{"compound": "Si2SnGe", "space_group": "Fmm2", "method": "r²SCAN", "lattice constant a [Å]": 4.052, "lattice constant b [Å]": 9.713, "lattice constant c [Å]": 10.34, "density [g/cm³]": 4.040, "mean distance to the nearest neighbour [Å]": 2.450, "mean distance from Sn to its 4 nearest neighbours [Å]": 2.610}